Calculated properties

Crystal; Symmetry; System; Method; Remark; Result
amorphous InGaZnO4 (cooled at 3 K/ps); -; "O atom (bonded to 1 In and 2 Ga; 3.27 Å from the defect) at an O vacancy holding one H (charge -1; as H on metal; the missing O was bonded to 2 In and 1 Zn; nearest metals In at 1.8 Å, In at 1.8 Å, Zn at 2.0 Å, Ga at 3.0 Å and Ga at 3.4 Å)"; HSE06 on r2SCAN geometries; "such values missed their lab check; a learned potential made the glass; metals trap two of the electrons, and in HSE06 such forms are almost never as stable as charge +1"; C_Q(¹⁷O) 5.44 MHz
the aqueous cleavage of the Ge-O bond of Ge(OH)F2-OGe(OH)3 (a cluster model of GeO2) by H2O2 (keeping its O-O bond); -; 3 further explicit waters, etchant at 1 mol/L, associative path; r2SCAN-D4/SMD//B3LYP-D4; "this method missed its lab check; the change with temperature is unreliable"; per-bond log10 TST rate (rate in s⁻¹) for 1 M etchant at T = 80 °C 8.6
the reaction CH2C(CH2)N* → CH2C(CH)N* + H* on Si-terminated TaSi2(10-12); -; -; rev-vdW-DF2; not checked against measurements; energy change of the surface reaction, each species adsorbed on its own 0.00 eV
dissociation of Mo((CH3)3CN)2* into Mo((CH3)3CN)* and (CH3)3CN* on Mo(110); -; -; rev-vdW-DF2; "this method puts whole depositions too far uphill; a ligand is bound by another atom than usual; a bond is so stretched that an adsorbate may be little more than its pieces"; energy change of the surface reaction, each species adsorbed on its own -0.32 eV
pristine (001) facet of C54-type TiSi2; -; "surface Ti atom (bonded to H and 8 Si, and to Si of the adsorbate; level with the adsorbate-free surface's top heavy atom) beside reacted SiH2I2 (split into SiH2 (on Si and Ti) and 2 × I (on Ti)), coverage 0.64 per nm²"; r2SCAN ΔSCF on r2SCAN+rVV10 geometries; "its lab check passed, but had no case like this; the thin slab distorts; the surface is metastable, as it has a lower form; other products may be lower"; "Ti 2p3/2 CLS relative to the substrate component 0.51 eV; Ti 2p3/2 initial-state shift vs. the substrate line 0.82 eV; final-state contribution to the Ti 2p3/2 core-level shift relative to the substrate peak -0.31 eV"
Ag at the Σ5 (310)[001] symmetric tilt grain boundary in fcc Rh; -; 1.09 solute atoms per nm²; PBEsol; the same calculation in r2SCAN missed its lab check; segregation energy at the most stable site, relative to the most stable site in bulk Rh (negative = bound) -0.72 eV
polar orthorhombic ZrO2(111) thin film (space group Pca2_1) with silicon-terminated CoSi2(111) top and bottom electrodes shorted together; -; 6 cation planes thick, fluorite-type CoSi2 strained to fit the film, abrupt single-domain model, polarization counted from cubic fluorite; PBEsol on r2SCAN+rVV10 geometries; not checked against measurements; out-of-plane electric field E_film (negative if opposed to the polarization P) 0.7 MV/cm
a-SiO2 (4.1 OH/nm²); -; "C atom (in C12H31MoN4; bonded to N and 3 C; one of 2 alike) of reacted Mo(NtBu)2(NMe2)2 (turned into C12H31MoN4 (with H from the slab, on O)), coverage 0.34 per nm²"; r2SCAN+rVV10; "one small patch, and a learned potential made the glass; the surface is metastable, as it has a lower form; other products may be lower"; "d(C–N) 1.46 Å; C–C bond length 1.53 Å; z coordinate relative to the highest non-hydrogen atom of the slab without adsorbate 2.7 Å"
Hf segregated at the Σ5 (310)[001] symmetric tilt grain boundary in fcc Cu; -; most stable site, one solute atom per 0.81 nm²; r2SCAN; -; "solute-to-nearest-Cu distance for the Hf solute 2.71 Å; QTAIM charge of the Hf solute 1.71 e; Voronoi volume of the Hf solute 15.1 Å^3"
SiF4 adsorbed on Si-terminated ZrSi2(021) (axes c < a < b); -; -; rev-vdW-DF2; this method missed its lab check; "E_ads (negative if bound) -0.21 eV; formation energy (gas-phase references: HF, SiH4, H2) -5.36 eV"
gaseous SnH3(OSiMe3)⁻; -; doublet, anion of: trihydrido(trimethylsiloxo)tin; ωB97X-D3(BJ); -; "stockholder (Hirshfeld) charge on Sn 0.08 e; lowest partial atomic charge (Hirshfeld) on a lone hydrogen attached to the central tin -0.19 e; most positive Hirshfeld partial charge on a single terminal H at the Sn centre -0.14 e; Hirshfeld charge on the trimethylsiloxo ligand -0.59 e; net Hirshfeld spin population at the Sn site 0.61; minimum Hirshfeld spin population on a terminal H atom bonded to the central Sn 0.01"
wurtzite GaN doped with 33.3% In on the cation sites; -; stress-free, one quasi-random Ga32In16N48 cell; r2SCAN; not checked against measurements; c-axis longitudinal acoustic velocity with piezoelectric stiffening 7.16 km s⁻¹
bare a-HfO2; -; "reaction HfCl4 → HfCl3* + Cl* at a full inhibitor layer of (dimethylamino)trimethylsilane (bound by SiMe3(NMe2) → SiC3H9* + C2H6N*; 0.8 per nm²), 1.19 nm² cell, gas at 10 Pa"; transition-state theory on rev-vdW-DF2//r2SCAN+rVV10; "not checked against measurements; from a constrained structure, not a true saddle; one patch of a glass that a learned potential made; the product can fall back, so it assumes a further step that takes 1 s; with estimated vibrations"; "log10(net TOF / s⁻¹) at 150 °C, without competing reactions 2.6; log10(net TOF / s⁻¹) at 250 °C, without competing reactions 2.1; log10(net TOF / s⁻¹) at 350 °C, without competing reactions 1.8"
the reaction Al(CH3CH(CH2)CH3)Br* → AlBr* + CH3CH(CH2)CH3* on Al-terminated Al3Ti(110); -; -; harmonic transition-state theory on r2SCAN+rVV10//rev-vdW-DF2; the same calculation in rev-vdW-DF2 missed its lab check on barriers; "log10 of the forward rate coefficient in s⁻¹ at 200 °C 7.5; log10 of the forward rate coefficient in s⁻¹ at 300 °C 8.6; log10 of the forward rate coefficient in s⁻¹ at 400 °C 9.1; log10 of the backward rate constant in site⁻¹ s⁻¹ at 300 °C and unit coverages 13.1"
bare Ru(0001); -; "C atom (bonded to 2 H and 2 C; one of 2 alike) of intact adsorbed trimethyl(pyrrolidino)silane, coverage 0.99 per nm²"; RPBE ΔSCF on r2SCAN+rVV10 geometries; "its lab check passed, but had no case like this; the hole is probably overscreened in this small cell"; C 1s core-electron binding energy (CEBE) from E_F on a scale anchored to one measured line 285.34 eV
CH3C(CH2)NCHCNC adsorbed on Ni-terminated δ-Ni2Si(100) (axes b < a < c); -; -; rev-vdW-DF2; -; "q_Bader(ads) -1.21 e; change in work function due to adsorption of one adsorbate per 1.05 nm² -0.63 eV; largest harmonic frequency of the adsorbed species 3120 cm^-1"
F2 on 2×1-reconstructed Si0.5Ge0.5(100) with both atoms of each dimer capped by one H; -; coverage 0.82 per nm², reacted: split into 2 × F (on Si), 1 F-F bond opened; r2SCAN+rVV10; "not checked against measurements; one random arrangement of the alloy"; E_ads for reactive adsorption from the gas phase (negative if exothermic) -8.16 eV
transition state of the gas-phase oxidative addition Pt(CH3)2(cod) + HI → PtH(CH3)2(cod)I; -; "singlet path; cod: 1,5-cyclooctadiene"; ωB97X-D3(BJ); -; "absolute frequency of the imaginary mode 197 cm^-1; net Hirshfeld charge on the first reactant moiety 0.14 e"
cubic Si (elemental silicon); Fd-3m, No. 227; B_Si at the (111) CTB, charge 0, with its carrier, as in a heavily doped crystal; HSE06 on r2SCAN geometries (VASP); "not checked against measurements; the cell has little or no gap"; "E_seg at the site nearest the fault plane, negative for binding 0.010 eV; E_seg at the most stable site near the fault, negative for binding -0.014 eV"
corundum-type gallia; -; cobalt interstitial, in the growth that favours it most, with chemical potentials relative to the elements of 0 eV for Co; r2SCAN with HSE06 band edges; "a lower state may be missing; not checked against measurements"; "defect formation energy at the valence band maximum (q = +2) -3.48 eV; defect formation energy at the valence band maximum (q = +1) -0.12 eV"
the aqueous equilibrium [VOF(OH)2] + HF + H2O ⇌ [VOF2(OH)(H2O)2]; -; -; ωB97M-V/SMD//B3LYP-D4 with no outer waters; not checked against measurements, and ωB97M-V/SMD's mean absolute error on binding constants is 8.1 log units; "log K at 25 °C 2.0; standard Gibbs free energy change for the reaction at 25 °C -11.4 kJ/mol"
wurtzite Al0.75Sc0.25N doped with 8.33% B on the cation sites; -; (0001) film at +2% biaxial strain, one quasi-random Al32Sc12B4N48 cell, single domain; r2SCAN+rVV10; not checked against measurements; "piezoelectric stress coefficient e33 2.86 C m⁻²; piezoelectric stress coefficient e31 -0.53 C m⁻²; piezoelectric stress coefficient e15 -0.12 C m⁻²; piezoelectric stress constant e31,f of a clamped thin film -2.23 C m⁻²"
the gas-phase reaction CH3CHCHCCH → CH2CCHCCH + H2; -; -; optB88-vdW//PBE0-D3(BJ); not checked against measurements; molar reaction enthalpy at 298 K 162.5 kJ/mol
free-standing ZrO2 slab (parent phase: tetragonal P42/nmc, orientation: (101), cation layers: 5); -; indexed on a 3.6 × 3.6 × 5.2 Å cell, with 4 H2O taken up on each face per 45 Å² cell; one-shot HSE06 on r2SCAN+rVV10 orbitals and geometries; "not checked against measurements; sensitive to the arrangement of H; the k-mesh can miss a band edge"; E_vac − E_CBM(bulk) averaged over both faces 0.80 eV